Calculated properties

PBEsol on rescaled r²SCAN geometries run on ruthenium (P6₃/mmc, hexagonal), B-H interstitial pair, 96-site supercell, B–H distance 2.33 Å, 3 shared host neighbors, B coordinated by 6 Ru and H by 6 Ru (remark: not checked against measurements) finished: Eb (positive if bound) = -0.074 eV
r²SCAN run on Co (Fm-3m), Ti-C pair (Ti on Co's site and interstitial C), 108-site supercell, 3.92 Å apart, sharing 1 host neighbour, C beside 6 Co (remark: not checked against measurements; r2SCAN overstates cobalt's moment) finished: Eb (positive if bound) = 0.025 eV
PBEsol on rescaled r²SCAN geometries run on Ir (Fm-3m), Ti-H pair (Ti on Ir's site and interstitial H), 108-site supercell, 3.37 Å apart, sharing 3 host neighbours, H beside 6 Ir (remark: not checked against measurements) finished: Eb (positive if bound) = 0.053 eV
r²SCAN run on Rh (Fm-3m), H-O pair (interstitial H and interstitial O), 108-site supercell (remark: not checked against measurements) finished: binding energy of the lowest-energy configuration found (positive = attractive) = 0.008 eV
r²SCAN run on tungsten (Im3̄m, cubic), C-O interstitial pair, 108-site supercell, C–O distance 2.51 Å, 2 shared host neighbors, C coordinated by 6 W and O by 4 W (remark: not checked against measurements; the interaction reaches far, so further shells and periodic images may matter) finished: Eb (positive if bound) = 0.615 eV
RPBE-D3(0) on r²SCAN+rVV10 geometries run on one O atom on free-standing monolayer 1H-MoS2 with one S vacancy in the upper face (remark: barely checked against measurements) finished: E_ads at the preferred site (vs. isolated atom, > 0 if bound) = 6.70 eV, adsorption energy vs ½ O₂ at the lowest-energy site = -3.82 eV, energy relative to an adatom on the pristine sheet, at its deepest site = -3.29 eV
r²SCAN+rVV10 on rev-vdW-DF2 geometries run on single Ta atom on freestanding 1H-NbS₂ monolayer with an S divacancy formed by removing the top and bottom S atoms of one column (remark: this method missed its lab check; includes a lasting relaxation of the sheet; at its deepest site the atom has taken the place of one Nb, which it pushed off; noisy, as this method makes the sheet falsely magnetic) finished: E_bind at the most favourable binding site, free-atom reference, positive when bound = 7.84 eV, energy at the most stable site relative to an adatom on the pristine sheet = -0.41 eV
RPBE on rescaled r²SCAN geometries run on copper (Fm3̄m, cubic), Co_Cu + B_i defect complex, separated by 1.83 Å, 4 host atoms adjacent to both, 5 Cu around B, 108-site supercell (remark: not checked against measurements; the lone B has another site of nearly the same energy; the functionals find different magnetic states) finished: Eb (positive if bound) = 0.682 eV